r2SCAN, with HSE06's ε∞ gives orthorhombic chromium vanadate (Cmcm, #63) a highest vibration at Γ, with the longitudinal shift of 1010 cm⁻¹ and a largest principal refractive index of 2.18.
r2SCAN with spin-orbit coupling gives LaAsTe (Pnma, #62) a band gap by r2SCAN with spin-orbit coupling of 0.20 eV.
r2SCAN+rVV10 predicts that a (211) slab of chalcopyrite copper aluminum disulfide (I4̄2d, #122) has a surface energy of 0.91 J/m2.
isotropic Eliashberg theory in r2SCAN gives α-Pd₃Mg a superconducting temperature by isotropic Eliashberg theory in r2SCAN of 0.0 K.